According to HSE06, a neutral Ni vacancy (8-fold site) in Ni5Ge3 (nickel germanide) (#193) (32-atom supercell) has a density of states within about 0.4 eV of the Fermi energy of 0.273 states/eV per atom.